DFT results

rhombohedral C2EuO6Sr (R-3) was studied in DFT (r2SCAN), where its enthalpy of formation equals -2.37 eV per atom.

Within r2SCAN+rVV10, hexagonal Tl3NbTe4 (thallium niobium telluride) (P63) is found to have an enthalpy of formation of -0.31 eV per atom.

monoclinic Ac2MnVO6 (actinium manganese vanadium oxide) (C2/m) was studied in r2SCAN+U, where its enthalpy of formation equals -3.13 eV per atom.

hexagonal NaCoSnO4 (sodium cobalt tin oxide) (P-6) was studied in DFT (r2SCAN), where its enthalpy of formation equals -1.63 eV per atom.